compound  system  method  remark  log10(r_net / s⁻¹) per site at 250 °C, competing reactions neglected  log10(r_net / s⁻¹) per site at 400 °C, competing reactions neglected  log10(r_net / s⁻¹) per site at 550 °C, competing reactions neglected
OH-terminated amorphous Al2O3 (7.2 OH nm⁻²)  reaction O-[C4H12NSi]* + MoOF4 → O-MoOF3* + [C4H12NSi]F at a full inhibitor layer of bis(dimethylamino)dimethylsilane (bound by SiMe2(NMe2)2 + H* → SiC4H12N* + C2H7N; 1.8 per nm²), supercell area 1.11 nm², p_gas = 10 Pa  transition-state theory on rev-vdW-DF2//r2SCAN+rVV10  not checked against measurements; from a constrained structure, not a true saddle; one patch of a glass that a learned potential made; other bonds change too; the slab has a lower form; with estimated vibrations  -5.3  -4.2  -3.5